| Formula | Space group | Theory | Remark | Result | experimental value |
|---|---|---|---|---|---|
| SnS6 | P-1 | the RPA on formation and cohesion (on r²SCAN's orbitals) | from white Sn | formation energy by the RPA -0.20 eV per atom | - |
| Mg2PdPt | I4/mmm | the RPA on formation and cohesion (on r²SCAN's orbitals) | - | formation energy by the RPA -0.82 eV per atom; cohesive energy by the RPA 3.80 eV per atom | - |
| Ni2ZrGe | P63/mmc | the RPA on formation and cohesion (on r²SCAN's orbitals) | from hcp Zr | formation energy by the RPA -0.62 eV per atom | - |
| C15 SrPt2 | - | the RPA on formation and cohesion (on r²SCAN's orbitals) | - | formation energy by the RPA -0.89 eV per atom; cohesive energy by the RPA 5.12 eV per atom | - |
| orthorhombic B6S | - | the RPA on formation and cohesion (on r²SCAN's orbitals) | - | formation energy by the RPA -0.32 eV per atom; cohesive energy by the RPA 5.51 eV per atom | - |
| Sc3AlN | Pm-3m | the RPA on formation and cohesion (on r²SCAN's orbitals) | - | formation energy by the RPA -1.11 eV per atom; cohesive energy by the RPA 5.07 eV per atom | - |
| Li3ScP2 | P-3m1 | the RPA on formation and cohesion (on r²SCAN's orbitals) | - | formation energy by the RPA -1.06 eV per atom; cohesive energy by the RPA 3.54 eV per atom | - |
| LaYC2 | Pmn21 | the RPA on formation and cohesion (on r²SCAN's orbitals) | - | formation energy by the RPA -0.28 eV per atom | - |
| melilite-type Y2Be2SiO7 | - | the RPA on formation and cohesion (on r²SCAN's orbitals) | - | formation energy by the RPA -3.50 eV per atom; cohesive energy by the RPA 6.55 eV per atom | - |
| ScHfPt6 | R-3m | the RPA on formation and cohesion (on r²SCAN's orbitals) | - | formation energy by the RPA -1.10 eV per atom; cohesive energy by the RPA 6.57 eV per atom | - |
| Ta3Ru5 | Pbam | the RPA on formation and cohesion (on r²SCAN's orbitals) | - | formation energy by the RPA -0.37 eV per atom; cohesive energy by the RPA 7.50 eV per atom | - |
| InTaF6 | R-3 | the RPA on formation and cohesion (on r²SCAN's orbitals) | from fcc In | formation energy by the RPA -2.98 eV per atom | - |
| InAlSi2S6 | P1 | the RPA on formation and cohesion (on r²SCAN's orbitals) | from fcc In | formation energy by the RPA -0.90 eV per atom | - |
| YCoSi2 | P21/m | the RPA on formation and cohesion (on r²SCAN's orbitals) | from ferromagnetic hcp Co | formation energy by the RPA -0.71 eV per atom | - |
| ZnAl2Se4 | Fd-3m | the RPA on formation and cohesion (on r²SCAN's orbitals) | - | formation energy by the RPA -1.04 eV per atom; cohesive energy by the RPA 3.47 eV per atom | - |
| Ba2SbI | R-3m | the RPA on formation and cohesion (on r²SCAN's orbitals) | - | formation energy by the RPA -1.64 eV per atom; cohesive energy by the RPA 3.51 eV per atom | - |
| Ta4H3 | I-43d | the RPA on formation and cohesion (on r²SCAN's orbitals) | - | formation energy by the RPA -0.15 eV per atom; cohesive energy by the RPA 5.75 eV per atom | - |
| Ga4As3P | P-43m | the RPA on formation and cohesion (on r²SCAN's orbitals) | from grey As | formation energy by the RPA -0.45 eV per atom | - |
| BaSrLaSc2AlO8 | Pc | the RPA on formation and cohesion (on r²SCAN's orbitals) | - | formation energy by the RPA -3.54 eV per atom | - |
| CaC2-II | C2/c | the RPA on formation and cohesion (on r²SCAN's orbitals) | - | formation energy by the RPA -0.23 eV per atom; cohesive energy by the RPA 5.49 eV per atom | CaC2 (α): formation enthalpy -62.8 kJ/mol (298 K) |
| Cu2ScGaS4 | I-4 | the RPA on formation and cohesion (on r²SCAN's orbitals) | - | formation energy by the RPA -1.02 eV per atom; cohesive energy by the RPA 4.03 eV per atom | - |
| tetragonal SiS2 | I-42d | the RPA on formation and cohesion (on r²SCAN's orbitals) | - | formation energy by the RPA -0.77 eV per atom; cohesive energy by the RPA 4.08 eV per atom | SiS2 (Ibam): formation enthalpy -250.6 kJ/mol, or -0.8658 eV/atom (298 K), cohesive energy 4.21 eV per atom (heats of formation) |
| LiAsF6 | R-3 | the RPA on formation and cohesion (on r²SCAN's orbitals) | - | formation energy by the RPA -2.56 eV per atom; cohesive energy by the RPA 3.64 eV per atom | - |
| CuZrS2 | P3m1 | the RPA on formation and cohesion (on r²SCAN's orbitals) | from hcp Zr | formation energy by the RPA -1.15 eV per atom | - |